We ran r²SCAN on Hg2MoO4 (mercurous molybdate) (space group #14) and found that its calculated Kane energy EP of the lowest direct interband transition is 1.56 eV.
When BGdO5Si (space group #144) is calculated with r²SCAN, the bulk modulus K is 168 GPa.
When MoO3 (molybdenum trioxide) (space group #40) is calculated with r²SCAN, the magnetic moment is 0.00 Bohr magnetons per atom.
When In3AlO6 (space group R-3) is calculated with HSE06, the calculated E_gap is 3.38 eV.
We ran Meep, on PBEsol on TaGeAs (space group P4/nmm) (gap: HSE06, wavelength: 365, period: 100, width: 30, height: 150) and found that its WGP extinction ratio at 365 nm is 51.6 dB and its WGP transmission T (λ = 365 nm) is 58 %.
We ran r²SCAN on B2Be2O5 (space group #46) and found that its shear modulus is 82 GPa and its modulus of elasticity is 208 GPa.
We ran Boltzmann equation in PET-OMat, on a structure that the potential relaxed and DFT didn't on B2LuO6V (space group #148) (temperature: 300, grain: 50) (remark: without scattering by spins) and found that its lattice thermal conductivity along the b axis at 300 K from the Boltzmann transport equation with a machine-learning potential is 8.78 W/m·K, its lattice thermal conductivity along [001] at 300 K obtained by solving the BTE with MLIP force constants is 8.26 W/m·K and its direction-averaged κL for 50 nm grains at 300 K from the phonon BTE with an MLIP is 4.57 W/m·K.
We ran HSE06 on C2Hf3N2Sr (space group #166) and found that its calculated E_gap is 0.00 eV.